DFT results

| formula | symmetry | case | functional | remark | result |
|---|---|---|---|---|---|
| amorphous In-Ga-Zn-O (In:Ga:Zn = 3:1:1) | - | O atom (bonded to 2 In and 2 Zn; 2.52 Å from the defect) at an O vacancy with one H 2.2 Å away (charge -1; as H on metal; the missing O was bonded to 2 In and 1 Zn; the metals nearest to the vacant site are In at 1.6 Å, Zn at 1.7 Å, In at 2.4 Å, Ga at 3.3 Å and In at 3.5 Å) | LAK on r2SCAN geometries | such values missed their lab check; a learned potential made the glass; it may ionize in a larger cell; metals trap two of the electrons, and in HSE06 such forms are almost never as stable as charge +1 | ¹⁷O QCC (C_Q) -1.71 MHz |
| reactant complex of the gas-phase oxidative addition Ru(Me-amd)2(CO) + CH3OH → RuH(Me-amd)2(CH3O)(CO) | - | singlet; Me-amd: N,N'-dimethylacetamidinate | ωB97X-D3(BJ) | - | entropy minus the summed entropies of the isolated reactants, all at 1 bar and 298 K -173.1 J/(mol K); Hirshfeld group charge Q of the atoms originating from the first reactant -0.13 e |
| wurtzite AlN | P63mc | S on N's site next to Ti on Al's site, in its lowest form at each charge | hybrid DFT (HSE06) | not checked against measurements | (+1/0) charge transition level above the VBM 4.01 eV; pressure dependence of the (+1/0) level above EV, d(ET − EV)/dP 9 meV/GPa; shift per unit pressure of the (+1/0) trap depth measured from the conduction band edge, EC − ET 35 meV/GPa |
| splitting of surface-bound Si2H6 into 2 surface-bound SiH3 fragments on molybdenum(321) with a pre-existing fluorine coverage of 10.8 atoms per nm² | - | 1.11 nm² cell | rev-vdW-DF2 | not checked against measurements; an adsorbate has partly split; an adsorbed state may be short-lived; it may split as it lands; the layer rearranges into a higher form than its reference, and a lower one may exist | reaction energy relative to isolated adsorbed species, without coadsorbate interactions -0.37 eV |
| (001)-oriented polar orthorhombic Hf0.5Zr0.5O2 (space group Pca2_1) between short-circuited nitrogen-terminated TiN(111) electrodes | - | 8 cation planes thick, ordered alloy, rock-salt TiN strained to fit the film, abrupt single-domain model, polarization counted from cubic fluorite, with 1/2 H added for each outermost cation at its top interface, polarized toward the top interface, at the interface that the polarization points toward | r2SCAN+rVV10 | not checked against measurements; an electrode reconstructed; the film reconstructed here | signed distance from the film's outermost cation plane to its outermost oxygen atom (outward positive) 0.07 Å |
| protonolysis reaction InH(CH3)2(g) + H2(g) → InH2(CH3)(g) + CH4(g) | - | - | PW6B95-D3(BJ)//ωB97X-D3(BJ) | the same calculation in ωB97M-V missed its lab check on activation energies | singlet TS enthalpy relative to isolated reactants (T = 298 K) 140.5 kJ/mol |
| GaN(0001):F (3 F per 4 top Ga) + 3.8 HF nm⁻² | - | removal of one surface atom as NH3(g), 1.05 nm² cell | rev-vdW-DF2//r2SCAN+rVV10 | not checked against measurements; a rebuilt layer, which a real surface needn't reach; an upper bound; the polar slab has an unscreened field | ΔE_removal at the most favorable site found, with any ligands drawn from the surface 1.90 eV |
| interstitial-type Ga defect near the boundary of non-crystalline Al2O3 on non-crystalline InGa3Zn2O8 | - | 1.8 Å into the amorphous InGa3Zn2O8 from interface 1, bonded to 4 O at charge +3, bonded to 3 O + 1 Zn at charge +1 | hybrid DFT (HSE06) | one site in one model | net spin moment of the cell at charge +1 0.00 μ_B; length of the shortest bond formed by the Ga atom, with O, charge state +1 1.906 Å; atomic charge of Ga in the intrinsic atomic orbital basis, charge state +1 0.32 e |